{"compound": "YFe2B2", "space_group": "I4/mmm", "system": "(001) surface, ending in half a plane of Y over B", "method": "r2SCAN", "out-of-plane displacement of outer yttrium atoms (positive away from the slab centre) [Å]": -0.21}
{"compound": "Tm3Os(001)", "space_group": "Pnma", "system": "2 Tm termination above Tm", "method": "r2SCAN", "out-of-plane displacement of outer thulium atoms (positive away from the slab centre) [Å]": -0.01}
{"compound": "Cs3Al2Sb3", "space_group": "P21/m", "system": "Sb on Al's site", "method": "r2SCAN+rVV10 with HSE06 band edges", "(1+/0) donor level above the valence band [eV]": 0.16, "(1+/0) donor level below the conduction band [eV]": 1.09, "(0/1-) acceptor level above the valence band [eV]": 1.14, "(0/1-) acceptor level below the conduction band [eV]": 0.12, "(1-/2-) double acceptor level above the valence band [eV]": 1.26, "(1-/2-) double acceptor level below the conduction band [eV]": 0.00}
{"compound": "Sc6As5Te", "space_group": "C2/m", "method": "r2SCAN", "computed electronic band gap E_g with SOC included [eV]": 0.00}
{"compound": "CuAl3P2Se2", "space_group": "P-4m2", "system": "antisite P on the Se sublattice", "method": "r2SCAN with HSE06 band edges", "unpaired electron count at charge 0": 1, "unpaired electron count at charge -1": 0.00}
{"compound": "NbO", "space_group": "Pm-3m", "method": "r2SCAN", "nearest-neighbour bond length d(Nb–O) [Å]": 2.11}
{"compound": "alpha-Bi2Ti4O11", "system": "Sn dopant on a Bi site", "method": "r2SCAN with HSE06 band edges", "ZPL energy for hole capture by the -1 charge state [eV]": 1.87, "Franck–Condon relaxation energy on hole trapping by the -1 charge state [eV]": 0.94, "mean phonon energy of the q → q + 1 hole-capture transition with q = -1 [meV]": 48, "Huang–Rhys factor (lower bound) for hole capture in the -1 charge state": 19.8, "classical activation barrier to radiationless hole capture at a centre of charge -1 [eV]": 0.23, "emission peak energy for radiative hole capture in charge state -1 [eV]": 0.92}
{"compound": "SrAu2SnS4(010)", "space_group": "I222", "system": "AuS2 termination above SrSn, from the bulk band edges", "method": "r2SCAN+rVV10", "E_vac − E_VBM [eV]": 5.3}